[GGA-PBEsol] Co5Al4Sn (No. 123): energy of formation = -0.46 eV/atom
[r2SCAN meta-GGA] PbGeSO6 (No. 149): energy of formation = -1.32 eV/atom